Computed values

[MS1] orthogersdorffite (nickel sulfarsenide), (100)-oriented surface, t_film = 11.2 Å: density of states within about 0.2 eV of the Fermi energy = 0.442 states/eV per atom
[r²SCAN+SOC] BaCaLa (P4/nmm), (100) surface, 9.8 Å film: density of states within about 0.2 eV of the Fermi energy = 1.602 states/eV per atom
[PBEsol] anti-ThCr2Si2-type Gd2BiO2 (100) surface, t_film = 3.9 Å (remark: doubtful): density of states within about 0.2 eV of the Fermi energy = 0.515 states/eV per atom, spin polarisation of the electronic states near the Fermi level = -34.99 %
[OFR2] Mg2Zn3Al2 (C2/m, monoclinic): density of states within about 0.2 eV of the Fermi energy = 0.306 states/eV per atom
[r2SCAN] AuAg4 (R-3m), (10-11) surface, 4.9 Å film: density of states within about 0.2 eV of the Fermi energy = 0.262 states/eV per atom
[r2SCAN] ZrCu2Si2 (100) surface (I4/mmm, tetragonal), t_film = 7.4 Å: density of states within about 0.2 eV of the Fermi energy = 0.532 states/eV per atom
[r²SCAN+SOC] Ta5W4Pd (110) surface (P4/mmm, tetragonal), t_film = 9.1 Å: density of states within about 0.2 eV of the Fermi energy = 0.716 states/eV per atom
[BEEF-vdW] LiCeCu2P2, (11-20) slab, ~8 Å thick, outermost Ce replaced by Lu: density of states within about 0.2 eV of the Fermi energy = 0.369 states/eV per atom, spin polarisation of the electronic states near the Fermi level = 81.10 %, maximum local spin moment = 0.847 μB
[PBEsol] CoNi4Al5 (C2/m): density of states within about 0.2 eV of the Fermi energy = 0.486 states/eV per atom, isotropic shear modulus μ (Hill approximation) = 84.50 GPa, VRH Young's modulus = 218.7 GPa, Poisson's ratio (Voigt–Reuss–Hill average) = 0.294, speed of sound (longitudinal, polycrystalline) = 6.880 km/s, polycrystalline transverse sound velocity = 3.718 km/s
[v2-sregTM] Ti3Ni2Si4 (C2/m, monoclinic): density of states within about 0.2 eV of the Fermi energy = 0.489 states/eV per atom
[r²SCAN+rVV10] ZrRuFeSn (110) surface (F-43m, cubic), t_film = 11.1 Å: density of states within about 0.2 eV of the Fermi energy = 0.589 states/eV per atom, spin polarisation of the electronic states near the Fermi level = 14.13 %, maximum local spin moment = 2.662 μB
[r2SCAN] NiAgAl2 (110) surface (P4/mmm, tetragonal), t_film = 12.3 Å: density of states within about 0.2 eV of the Fermi energy = 0.261 states/eV per atom
[rVV10] Fe2NiTe2 (Ibam, orthorhombic), 2D slab, 2 layers thick: density of states within about 0.2 eV of the Fermi energy = 0.878 states/eV per atom, spin polarisation of the electronic states near the Fermi level = -38.34 %, maximum local spin moment = 2.388 μB
[N12] LaMn2SiN (Cmcm), (100) surface, 5.7 Å film (remark: not the ground state): density of states within about 0.2 eV of the Fermi energy = 0.897 states/eV per atom, spin polarisation of the electronic states near the Fermi level = -15.86 %, maximum local spin moment = 2.072 μB
[HISS] La2Y2Ge2O (100) surface (I4/mmm, tetragonal), t_film = 6.8 Å: density of states within about 0.2 eV of the Fermi energy = 0.696 states/eV per atom
[HLE17] V5Cr3, (110) slab, film thickness ~8 Å: density of states within about 0.2 eV of the Fermi energy = 1.068 states/eV per atom
[PBEsol] Ti2Sn (001) surface (Pnma, orthorhombic), t_film = 17.1 Å: density of states within about 0.2 eV of the Fermi energy = 1.100 states/eV per atom
[HISS+SOC] ScAuAg, (100) film, about 9 Å thick: density of states within about 0.2 eV of the Fermi energy = 0.373 states/eV per atom
[r2SCAN] PdIrTe3 (010) surface (Cmc21, orthorhombic), t_film = 10.4 Å: density of states within about 0.2 eV of the Fermi energy = 0.646 states/eV per atom
[LDA] Ag2Cu7 (Immm), (110) surface, 4.2 Å film (remark: doubtful): density of states within about 0.2 eV of the Fermi energy = 0.324 states/eV per atom
[vdW-DF2] TiSi (Cmcm), (010) surface, 18.6 Å film: density of states within about 0.2 eV of the Fermi energy = 0.742 states/eV per atom
[vdW-DF3-opt2] AgCuSb (P4/nmm, tetragonal): density of states within about 0.2 eV of the Fermi energy = 0.339 states/eV per atom, isotropic shear modulus μ (Hill approximation) = 20.12 GPa, VRH Young's modulus = 56.05 GPa, C11 = 118.0 GPa, C12 = 61.86 GPa, C13 = 70.99 GPa
[MVS] SrRuIrSi2 (100) surface (I-4m2, tetragonal), t_film = 6.2 Å: density of states within about 0.2 eV of the Fermi energy = 0.514 states/eV per atom
[r²SCAN+rVV10+SOC] ordered Ga0.5Al0.5As (11-20) surface (P-3m1, trigonal), t_film = 11.2 Å: density of states within about 0.2 eV of the Fermi energy = 0.324 states/eV per atom
[r²SCAN+D3(BJ)+SOC] SnBiSe3 (P21/m, monoclinic): density of states within about 0.2 eV of the Fermi energy = 0.371 states/eV per atom
[r²SCAN+SOC] TiTa8 (110) surface (I4/mmm, tetragonal), t_film = 13.9 Å: density of states within about 0.2 eV of the Fermi energy = 1.365 states/eV per atom
[r2SCAN] ZrMo4, (100) slab, ~7 Å thick ({210} of the parent cubic lattice), outermost Mo replaced by Nb (remark: doubtful): density of states within about 0.2 eV of the Fermi energy = 0.900 states/eV per atom
[HSE06] Zr8N2O3 (110) surface (C2/m, monoclinic), t_film = 11.0 Å: density of states within about 0.2 eV of the Fermi energy = 0.428 states/eV per atom
[HSE06] Ba2MgAu6Al, (11-20) film, about 10 Å thick (on the ordered crystal's own axes), with Cu for the outermost Au: density of states within about 0.2 eV of the Fermi energy = 0.386 states/eV per atom
[HSE06] Y2ZnIn, (110) slab, film thickness ~10 Å: density of states within about 0.2 eV of the Fermi energy = 0.701 states/eV per atom
[r²SCAN+SOC] Zr2GaC (11-20) surface (R3m, rhombohedral), t_film = 4.9 Å: density of states within about 0.2 eV of the Fermi energy = 0.710 states/eV per atom
[HSE06] Ba2PtAl2 (11-20) surface (R-3m, rhombohedral), t_film = 8.6 Å: density of states within about 0.2 eV of the Fermi energy = 0.667 states/eV per atom